First-principles data

| Crystal | Symmetry | System | Method | Remark | Result | lab value |
|---|---|---|---|---|---|---|
| Hf2TiVN4 | P4mm | - | revTPSS | - | density of states within about 0.2 eV of the Fermi level 0.495 states/eV per atom | - |
| InAuSe2 | P3m1, trigonal | - | GGA-PBE | - | density of states within about 0.2 eV of the Fermi level 0.201 states/eV per atom; mean Fermi velocity 3.572 10⁵ m/s | - |
| InNiZr2Li | Cmmm, orthorhombic | -0.5% biaxial strain in the (001) plane | GGA-PBE | - | density of states within about 0.2 eV of the Fermi level 0.848 states/eV per atom; energy relative to the unstrained cell 0.265 meV/atom; mean in-plane stress, positive in tension -0.399 GPa | - |
| MnTe | P63/mmc, hexagonal | +1.2% biaxial strain in the (0001) plane | GGA-PBEsol | doubtful | density of states within about 0.2 eV of the Fermi level 0.401 states/eV per atom | - |
| Cu | Fm-3m, cubic | at 8 GPa | GGA-PBEsol | - | density of states within about 0.2 eV of the Fermi level 0.288 states/eV per atom; mean Fermi velocity 11.12 10⁵ m/s; melting point 1712 K | Cu (fcc, Fm-3m) at ambient pressure: melting point = 1083 °C, or 1356.2 K (oxygen-free copper) |
| TaHfSi4 | F222, orthorhombic | +1.2% shear strain between [100] and [010] | GGA-PBE | - | density of states within about 0.2 eV of the Fermi level 0.230 states/eV per atom; energy relative to the unstrained cell 0.751 meV/atom; shear stress 1.305 GPa | - |
| PbCr | P63/mmc, hexagonal | - | DFT-LDA | not the ground state | density of states within about 0.2 eV of the Fermi level 0.796 states/eV per atom; mean Fermi velocity 4.421 10⁵ m/s; spin polarisation near the Fermi level -9.89 %; largest spin moment on one atom 3.715 μB | - |
| GaInAsSb | P3m1, trigonal | -0.8% biaxial strain in the (10-10) plane | DFT-LDA | - | density of states within about 0.2 eV of the Fermi level 0.103 states/eV per atom; energy relative to the unstrained cell 1.331 meV/atom; mean in-plane stress, positive in tension -0.848 GPa | - |
| NiAs-type TiSb | - | +3% uniaxial strain along [0001], other dimensions held | AM05 | - | density of states within about 0.2 eV of the Fermi level 0.967 states/eV per atom; mean Fermi velocity 2.492 10⁵ m/s | - |
| CuRu | Pm-3m, cubic | - | GGA-PBEsol | - | density of states within about 0.2 eV of the Fermi level 1.183 states/eV per atom; mean Fermi velocity 3.936 10⁵ m/s; energy relative to the Cmmm structure 36.65 meV/atom | - |
| CoNiSi2 | P4/mmm, tetragonal | - | GGA-PBEsol | - | density of states within about 0.2 eV of the Fermi level 0.570 states/eV per atom; mean Fermi velocity 4.040 10⁵ m/s | - |
| ZnPtY2 | P4/mmm, tetragonal | +1% biaxial strain in the (001) plane | GGA-PBE | - | density of states within about 0.2 eV of the Fermi level 0.599 states/eV per atom; mean Fermi velocity 4.771 10⁵ m/s; energy relative to the unstrained cell 1.765 meV/atom; mean in-plane stress, positive in tension 1.450 GPa | - |
| Pt2GeSi | P21/m, monoclinic | +1.5% biaxial strain in the (010) plane | GGA-PBEsol | - | density of states within about 0.2 eV of the Fermi level 0.257 states/eV per atom; energy relative to the unstrained cell 4.437 meV/atom; mean in-plane stress, positive in tension 3.138 GPa | - |
| InAg2Mg | Fm-3m, cubic | - | r2SCAN+rVV10 | - | density of states within about 0.2 eV of the Fermi level 0.198 states/eV per atom; mean Fermi velocity 14.64 10⁵ m/s | - |
| Co3Fe4Mn | Pm, monoclinic | -1.5% uniaxial strain along [001], other dimensions held | GGA-PBEsol | - | density of states within about 0.2 eV of the Fermi level 0.967 states/eV per atom; spin polarisation near the Fermi level 1.75 %; largest spin moment on one atom 2.507 μB; energy relative to the unstrained cell 3.708 meV/atom; uniaxial stress, positive in tension -6.195 GPa | - |
| Ga2CuMn | P4/mmm, tetragonal | - | GGA-PBEsol | - | density of states within about 0.2 eV of the Fermi level 0.390 states/eV per atom; mean Fermi velocity 5.021 10⁵ m/s; spin polarisation near the Fermi level 18.11 %; largest spin moment on one atom 2.367 μB | - |
| Sn8CuSb | C222, orthorhombic | on the lattice of AuSn8Sb | r²SCAN | doubtful | density of states within about 0.2 eV of the Fermi level 0.510 states/eV per atom | - |
| Cu2SrN2 | P2/m, monoclinic | -1.5% biaxial strain in the (010) plane | GGA-PBE | - | density of states within about 0.2 eV of the Fermi level 0.737 states/eV per atom; energy relative to the unstrained cell 3.525 meV/atom; mean in-plane stress, positive in tension -2.649 GPa | - |
| Nb2CN | R-3m, rhombohedral | - | GGA-PBE | - | density of states within about 0.2 eV of the Fermi level 0.314 states/eV per atom; mean Fermi velocity 7.241 10⁵ m/s | - |
| TiLu2Ba | P-6m2, hexagonal | - | GGA-PBEsol | - | density of states within about 0.2 eV of the Fermi level 1.180 states/eV per atom; mean Fermi velocity 2.698 10⁵ m/s | - |
| ReBaO3 | P63mc, hexagonal | +2% biaxial strain in the (0001) plane | GGA-PBEsol | - | density of states within about 0.2 eV of the Fermi level 0.489 states/eV per atom; energy relative to the unstrained cell 4.949 meV/atom; mean in-plane stress, positive in tension 2.712 GPa | - |
| PtNi3 | Fm-3m, cubic | - | DFT-LDA | - | density of states within about 0.2 eV of the Fermi level 1.654 states/eV per atom; mean Fermi velocity 2.436 10⁵ m/s; largest spin moment on one atom 0.000 μB | - |
| Cu2F3 | R-3c, rhombohedral | - | revPBE | - | density of states within about 0.2 eV of the Fermi level 0.839 states/eV per atom; spin polarisation near the Fermi level -99.71 %; largest spin moment on one atom 0.419 μB | - |
| Cd3Se2Te | P-3m1 | - | MS2 | - | density of states within about 0.2 eV of the Fermi level 0.190 states/eV per atom | - |
| FePd2LiO4 | C2/m, monoclinic | - | GGA-PBE | - | density of states within about 0.2 eV of the Fermi level 0.490 states/eV per atom; spin polarisation near the Fermi level -26.47 %; largest spin moment on one atom 1.957 μB | - |
| V3Ta2CN4 | P3m1, trigonal | - | r²SCAN | - | density of states within about 0.2 eV of the Fermi level 0.350 states/eV per atom | - |
| Sn2Ni3Sb2 | C2/m, monoclinic | +1% biaxial strain in the (001) plane | r²SCAN | - | density of states within about 0.2 eV of the Fermi level 0.406 states/eV per atom; energy relative to the unstrained cell 1.902 meV/atom; mean in-plane stress, positive in tension 1.630 GPa | - |
| CsCl-type AuLi | - | - | PW91 | - | density of states within about 0.2 eV of the Fermi level 0.238 states/eV per atom | - |
| Hf2Te3S3 | - | 2D slab, +2% biaxial strain in its plane | GGA-PBE | - | density of states within about 0.2 eV of the Fermi level 0.195 states/eV per atom | - |
| Ga2MnSiO6 | P-6m2, hexagonal | at 9 GPa | TPSS | - | density of states within about 0.2 eV of the Fermi level 0.197 states/eV per atom; spin polarisation near the Fermi level -3.12 %; largest spin moment on one atom 3.864 μB | - |
| AgAl3 | P4/mmm | - | GGA-PBEsol | - | density of states within about 0.2 eV of the Fermi level 0.309 states/eV per atom; mean Fermi velocity 11.10 10⁵ m/s | - |
| Ti4C2Ge | R3m, rhombohedral | - | DFT-LDA | doubtful | density of states within about 0.2 eV of the Fermi level 0.629 states/eV per atom | - |